DFT results

Compound & Case & Theory & Remark & ¹⁷O QCC (C_Q) [MHz] & EFG asymmetry parameter η \\
\hline
amorphous InGaZnO4 & O atom (of a hydroxyl; neighbours Ga at 1.88 Å (which has 4 O), Zn at 2.09 Å (5 O), Zn at 2.25 Å (5 O); H at 0.974 Å; 0.97 Å from the defect) at interstitial H (charge +1; as a hydroxyl; nearest metals Ga at 2.4 Å, Zn at 2.5 Å, Zn at 2.7 Å, Zn at 2.8 Å and Ga at 3.0 Å) & HSE06 on r2SCAN geometries & such values missed their lab check; a learned potential made the glass & -6.10 & 0.89 \\